First-principles data

wurtzite AlN (P63mc), point defect Se_N, charge 0, spin 1/2, about Cs symmetry, nucleus: Al with 3 N at 1.88 to 1.89 Å, 1 Se at 2.36 Å and 2 Al at 2.62 to 2.64 Å, with the most spin
functional: hybrid DFT (HSE06)
remark: rough, as it's sensitive to the k-mesh
e²qQ/h of ²⁷Al: 3.73 MHz
η_EFG: 0.80